{"compound": "C_O-H complex near the a-SiO₂/a-InGaZnO₄ interface", "system": "a-SiO₂ side of interface 1, d = 1.2 Å", "method": "HISS", "remark": "one site in one model; the passivant doesn't stay bonded at the defect; includes a wider rearrangement of the stack; an unsure charge correction; the same calculation in HSE06 missed its lab check", "+7/+5 trap level above the valence band edge of amorphous InGaZnO₄ [eV]": 1.57, "+5/0 trap level above the valence band edge of amorphous InGaZnO₄ [eV]": 2.93}
{"compound": "interstitial Cu near the interface of amorphous Al2O3 on amorphous InGaZnO4", "system": "1.2 Å into the amorphous InGaZnO4 from interface 1, bonded to 4 O at charge +3, bonded to 3 O at charge +1", "method": "HISS", "remark": "one site in one model", "+2/+1 trap level above the valence band edge of amorphous InGaZnO₄ [eV]": 2.44}